[r2SCAN+rVV10] bare m-ZrO2(-111) with adsorbed SiHCl3, not dissociated, surface concentration 0.75E14 cm-2 (remark: at best metastable, as a reacted form is lower in r2SCAN+rVV10): net Bader charge of the adsorbate = 0.10 e, ΔE_vac on adsorption = 0.54 eV
[ωB97M-V//ωB97X-D3(BJ)] HfCl4 + SiH2I2 → HfCl3I + SiH2ClI (gas-phase ligand exchange) (remark: not checked against measurements): H(products) − H(reactants) at 298 K = 3.0 kJ mol⁻¹, ΔrG(100 °C, 1 bar) = -2.3 kJ mol⁻¹, ΔrG(200 °C, 1 bar) = -3.6 kJ mol⁻¹, ΔrG(300 °C, 1 bar) = -4.8 kJ mol⁻¹, ΔrG(400 °C, 1 bar) = -6.0 kJ mol⁻¹
[RPBE + transition-state theory with r2SCAN vibrations] cubic Al3Li [Pm-3m], Al_Li–V_Li defect complex (remark: the same calculation in r2SCAN missed its lab check on diffusion in compounds): log10 Dd (Dd in cm²/s, diffusivity of the defect itself, T = 300 °C) = -11.4
[LAK on r2SCAN geometries] glassy InGaZnO4, O atom (neighbours Zn at 1.88 Å (which has 4 O), Zn at 2.02 Å (4 O), Zn at 2.02 Å (4 O), In at 2.30 Å (4 O); 2.54 Å from the defect) at an O vacancy holding two H (charge 0; as two H on metals; the missing O was bonded to 2 In, 1 Ga and 1 Zn; nearest metals In at 2.1 Å, Zn at 2.2 Å, Ga at 2.3 Å, In at 2.6 Å and Zn at 3.0 Å) (remark: such values missed their lab check; a learned potential made the glass): ¹⁷O quadrupole coupling constant (C_Q) = 2.97 MHz, η (EFG) = 0.76
[LDA] a (110) superlattice of perovskite SrTiO3 and BaTiO3, 2 and 2 cation planes in turn, stress-free, space group Pc, pseudocubic axes a ≤ b, single domain at 0 K and fixed strain (remark: the same calculation in r2SCAN+rVV10 missed its lab check; seems to include a switch that may be irreversible; the cell is polar, so this may be a frozen ferroelectric's response; omits the quantum motion that keeps real SrTiO3 non-polar): effective dielectric permittivity across the layers for a field swing of ±1 MV/cm = 302, electric-field-induced polarisation along the stacking direction at 1 MV/cm = 26.61 μC cm⁻², stored energy density at an out-of-plane field of 1 MV/cm = 5.10 J/cm³
[r2SCAN + T-matrix and Boltzmann transport] corundum-type gallium oxide, P incorporated on the Ga sublattice (PGa), q = +2, w/o free-carrier scattering, directional avg. (remark: this method missed its lab check on dopants that give free carriers; the defect's scattering is probably a little low): lattice heat conductivity for 1 × 10¹⁷ defects per cubic centimetre at room temperature = 16.3 W m-1 K-1, phonon thermal conductivity at room temperature and a defect density of 1 × 10¹⁸ cm⁻³ = 16.3 W m-1 K-1, lattice thermal conductivity at room temperature for a defect concentration of 1 × 10¹⁹ cm⁻³ = 16.2 W m-1 K-1, 300 K lattice thermal conductivity at a defect density of 1E20 cm-3 = 15.0 W m-1 K-1, κL at room temperature with 1 × 10²¹ defects/cm³ = 10.3 W m-1 K-1
[r²SCAN] In-Ga-Zn oxide (amorphous, 1:1:2 metal atomic ratio), Zn atom (bonded to 5 O; 2.87 Å from the defect) at interstitial H (charge +1; as a hydroxyl; nearest metals Zn at 2.3 Å, Ga at 2.4 Å, Ga at 2.7 Å, Zn at 2.9 Å and Zn at 3.1 Å) (remark: not checked against measurements; a learned potential made the glass; includes a lasting rearrangement of the glass; without the cell's charged background, about 0.2 eV higher per unit of positive charge; with the core hole its sign may differ): Zn 1s binding energy shift without final-state effects, relative to the Zn average in the defect-free film = 0.06 eV, initial-state contribution to the Zn 1s binding energy shift, referenced to the same atom with no defect present = 0.25 eV
[PBEsol + Boltzmann transport with a constant mean free path] monoclinic Ni13Ga9 [C2/m], crystal structure from r²SCAN, cell edges b, c, a in order of increasing length (remark: the same calculation in r2SCAN missed its lab check): orientationally averaged weak-field ordinary Hall coefficient at 295 K = -0.237 ×10⁻¹⁰ m³/C
[rev-vdW-DF2] clean (2 × 1) Si(001) surface, band of the Si-H stretch of SiH3 bonded to Sn (one mode per cell) at the reacting site after the step SiH4(g) → SiH3* + H* (at the two atoms of one dimer (bare Si and bare Sn)), simulation cell of 2.4 nm² (remark: the product may have lower forms): harmonic frequency = 2149 cm⁻¹
[HSE06 (partly with r2SCAN force constants) + T-matrix and Boltzmann transport] zinc-blende aluminum arsenide, Mg interstitial defect (Mg_i), defects of charge +2, ignoring scattering from mobile carriers (remark: the same calculation in r2SCAN missed its lab check on dopants that give free carriers; the defect's scattering is probably a little low): critical defect concentration for a 10% drop in κL at room temperature = 6.9e+18 cm^-3, critical defect concentration for a 50% drop in κL at room temperature = 1.2e+20 cm^-3
[ωB97X-D3(BJ)] the transition state of the gas-phase ligand exchange CuCl + Al(C2H5)3 → Cu(C2H5) + Al(C2H5)2Cl, singlet path, step 2 of 2: d(Cu–Cl) for the bond broken by the reaction = 3.15 angstrom, Mayer bond order of the Cu–Cl bond broken in the reaction = 0.04, d(Al–C) for the bond broken by the reaction = 2.23 angstrom, Mayer bond order of the Al–C bond broken in the reaction = 0.42, Cu-C bond distance (bond that forms during the reaction) = 2.02 angstrom, copper-carbon bond order from Mayer analysis for the bond that the reaction forms = 0.71
[rev-vdW-DF2//r2SCAN+rVV10] α-cristobalite SiO2(101) with 4.9 single silanols per nm², in which 4.9 OH per nm² have been replaced by Cl, reaction OH(surface) + 1/2 Cl2(g) → Cl(surface) + 1/2 O2(g) + 1/2 H2(g), cell area 1.63 nm² (remark: not checked against measurements): coverage-averaged reaction energy, 0 → this coverage = 1.74 eV
[r2SCAN+rVV10] Si4O5N2 with an amorphous structure, reaction Si-N + HF → Si-F + H-N of one molecule with one Si-N bond, for cleavage of one 1.62 Å bond selected for a low transition-state energy, where the attacked Si has 4 N neighbors and the departing N has 2 Si neighbors, with an Si–N–Si angle of 142° (remark: a learned potential made the glass; the attacked bond doesn't fully break): ZPE of the transition state minus that of the free gas and the empty glass = -0.02 eV, ZPE(products) − ZPE(free reactant molecule) − ZPE(empty glass) = 0.13 eV
[ωB97X-D3(BJ)] gaseous Ru(C6H6)(chd)⁻, doublet, anion of: (benzene)(1,3-cyclohexadiene)ruthenium (remark: more diffuse functions might bind the anion more; the ion is at best metastable): vibrational zero-point energy = 6.094 eV
[PBE0-D3(BJ)//ωB97X-D3(BJ)] gas-phase dissociative ionization e⁻ + Htriaz → (CH3)2CHNHNNC(CH3)2 + H⁺ + 2 e⁻, parent molecule: 1,3-diisopropyltriazene: 0 K thermochemical threshold energy = 16.71 eV
[transition-state theory on rev-vdW-DF2//r2SCAN+rVV10] amorphous Si3N4 with 4.3 NH2 and 4.3 NH per nm², MoO2Cl2 adsorbed on a full inhibitor layer of 1,2-ethanedithiol (bound by ethanedithiol + NH2* → C2H5S2* + NH3; 3.4 per nm²), less one molecule per cell,, 1.16 nm² cell, gas at 10 Pa (remark: not checked against measurements; one patch of a glass that a learned potential made; the reference layer relaxed to a lower form; the slab has a lower form; with estimated vibrations): log₁₀ of the equilibrium fractional surface coverage of the undissociated molecule at 400 °C, reactions excluded = -9.7
[CCSD(T)//ωB97X-D3(BJ)] dissociative electron attachment to gas-phase SiOF(OH) forming OH⁻ and SiOF (remark: not checked against measurements): 0 K thermochemical threshold energy = 3.59 eV
[PBE0-D3(BJ)//ωB97X-D3(BJ)] the gas-phase dissociative ionization e⁻ + GaHCl → GaH + Cl⁺ + 2 e⁻ (remark: not checked against measurements): 0 K thermochemical threshold energy = 15.99 eV
[r²SCAN] interstitial O in amorphous In-Ga-O with an In/Ga atomic ratio of 1/1, at a site where it rests at charge 0 as a peroxide ion, with O bonded to Ga at 1.93 Å, Ga at 1.94 Å, and O bonded to Ga at 1.98 Å, In at 2.15 Å, Fermi level at the conduction band minimum, against ½O2 (remark: a learned potential made the glass; not checked against measurements, and a related check on crystals missed; one site in one model; includes a lasting rearrangement of the glass): E_f (q = -2) = -1.36 eV
[r2SCAN+rVV10] wurtzite-type AlN substituted with magnesium on 6.25% of the cation sites and compensating nitrogen vacancies on 2.08% of the nitrogen sites, σ = 0, single SQS configuration, Al45Mg3N47: cell volume normalised by the number of cation sites = 21.14 Å^3, ratio of lattice constants c/a = 1.594, average internal parameter u = 0.3853
[B2GP-PLYP-D3(BJ)//ωB97X-D3(BJ)] gas-phase dipolar dissociation e⁻ + WF → W⁺ + F⁻ + e⁻ (remark: not checked against measurements; includes a large, rough spin-orbit shift): 0 K thermochemical threshold energy = 9.64 eV
[HISS] an O vacancy in amorphous In-Zn oxide (In:Zn = 1:2), 156-atom sample no. 6 (remark: a learned potential made the glass; not checked against measurements; the highest saddle's energy is only estimated): long-range migration barrier from the lowest-energy site, charge state +2 = 1.64 eV
[r²SCAN] In-Ga-Zn oxide (amorphous, 2:2:1 metal atomic ratio), O atom (bonded to 1 In, 1 Ga and 1 Zn; to 2 In and 1 Ga without the defect; 3.59 Å from the defect) at interstitial H (charge -1; as a hydroxyl; nearest metals Ga at 2.4 Å, In at 2.6 Å, In at 2.6 Å, In at 2.6 Å and In at 2.9 Å) (remark: not checked against measurements; a learned potential made the glass; it may ionize in a larger cell; metals trap two of the electrons, and in HSE06 such forms are almost never as stable as charge +1; without the cell's charged background, about 0.2 eV higher per unit of positive charge; with the core hole its sign may differ): O 1s binding energy shift without final-state effects, relative to the O average in the defect-free film = -0.76 eV, initial-state contribution to the O 1s binding energy shift, referenced to the same atom with no defect present = -0.88 eV
[RPBE//r2SCAN+rVV10] W(110) with 8.0 F per nm² on its terrace, etch step *WO2F + *F → WO2F2(g) (the W is an adatom, and takes F from the terrace), 1.13 nm² cell (remark: not checked against measurements): ΔE to the separated products = 1.73 eV, surface reaction energy before product desorption = 0.18 eV, product desorption energy = 1.55 eV